Computed values

DFT (r2SCAN) run on monoclinic F₄IrRb (C2/c) finished: formation energy = -2.1 eV per atom